r2SCAN gives V2Pt9In [P4/mmm, tetragonal] a dNN(V–Pt) of 2.69 Å, a shortest Pt–Pt bond length of 2.74 Å and a dNN(Pt–In) of 2.77 Å. r2SCAN predicts that Sc5Ru4Ga [P4/mmm, tetragonal] has a dNN(Sc–Ru) of 2.70 Å and a dNN(Sc–Ga) of 2.91 Å. r2SCAN predicts that FeMo6Se8 [P1, triclinic] has a dNN(Fe–Se) of 2.40 Å and a dNN(Mo–Se) of 2.53 Å. r2SCAN+rVV10 predicts that Ag2SiTe3 [Imm2, orthorhombic] has a dNN(Si–Te) of 2.48 Å and a dNN(Ag–Te) of 2.74 Å. r2SCAN gives Fr2RbZnF6 [Fm-3m, cubic] a dNN(Zn–F) of 1.95 Å, a dNN(Rb–F) of 2.68 Å and a dNN(Fr–F) of 3.29 Å. r2SCAN gives Ti2Mn2Sn [Cmmm, orthorhombic] a shortest Mn–Mn bond length of 2.52 Å, a dNN(Mn–Sn) of 2.65 Å and a dNN(Ti–Mn) of 2.68 Å. r2SCAN gives TlAg2AuF8 [P-1, triclinic] a dNN(Au–F) of 1.94 Å, a dNN(Tl–F) of 2.11 Å and a dNN(Ag–F) of 2.36 Å. r2SCAN predicts that Y2MgIr3Si4 [P-4m2, tetragonal] has a dNN(Ir–Si) of 2.35 Å, a dNN(Mg–Si) of 2.54 Å and a dNN(Y–Si) of 3.13 Å. r2SCAN+rVV10 gives K4BeBi2 [R-3m, rhombohedral] a dNN(Be–Bi) of 2.33 Å, a dNN(K–Bi) of 3.54 Å and a dNN(K–Be) of 3.62 Å. r2SCAN+U gives Cs3UF8 [P63mc] a dNN(U–F) of 2.12 Å and a dNN(Cs–F) of 2.99 Å. r2SCAN predicts that SrPdGa2Ge [Cmcm, orthorhombic] has a dNN(Pd–Ga) of 2.55 Å, a dNN(Pd–Ge) of 2.55 Å and a dNN(Sr–Ge) of 3.18 Å. r2SCAN+rVV10 predicts that K4BeAs2 [R-3m] has a dNN(Be–As) of 2.07 Å and a dNN(K–As) of 3.30 Å.